orthorhombic Pca2₁ Hf0.5Zr0.5O2, (011) film at +2% biaxial strain, one quasi-random Hf16Zr16O64 cell, uniform polarization reversal with oxygen crossing the cation planes, through Pbcm
functional: HSE06 on r2SCAN+rVV10 geometries
calculated band gap (at the transition state): 5.66 eV

polar orthorhombic (Pca21) ZrO2 with Al on 12.5% of the cation sites and compensating vacancies on 3.12% of the O sites, (111) film at +2% biaxial strain, one quasi-random Zr28Al4O62 cell, lowest unconstrained path found for polarization reversal in 32 formula units
functional: HSE06 on r2SCAN+rVV10 geometries
remark: the polar phase is strongly distorted
calculated band gap (at the transition state): 5.09 eV